Simulation summary

ScHfNi in Pnma | GGA-PBEsol | bulk modulus: 109 GPa
VMoC in P3m1 | SevenNet-l3i5 (machine-learned potential) | bulk modulus: 203 GPa
In3Al2Ga2P2As5 in Cm | MACE-MPA-0 (machine-learned potential) | bulk modulus: 65 GPa
Mg5Au3 in I4/mcm | GGA-PBEsol | bulk modulus: 75 GPa
Ca2MnI6 in R-3 | rVV10 | bulk modulus: 18 GPa
CsZnAgS2 in Cmme | MACE-MPA-0+D3(BJ) (machine-learned potential) | bulk modulus: 25 GPa
W2Ru2CuNi3 in Fmmm | r²SCAN | bulk modulus: 276 GPa
BeZnTe2 in I-42d | GGA-PBEsol | bulk modulus: 55 GPa